DFT results

Formula	Case	Functional	Remark	Bader charge of the attacked Si [e]	Bader charge of the molecule's Br [e]
amorphous organosilicate dielectric (SiCOH) averaging 0.67 methyl groups per silicon atom (simulated as Si27C18O45H54)	reaction Si-CH3 + HBr → Si-Br + CH4 of one molecule with one Si-CH3 bond, at one 1.85 Å bond picked for a low product, with the attacked Si bonded to 3 O and 1 C, and the leaving C to 3 H and 1 Si at angles of 111°, 111° and 111° to the bond, in the product	r2SCAN+rVV10	the glass is a bond-switching model	3.16	-0.72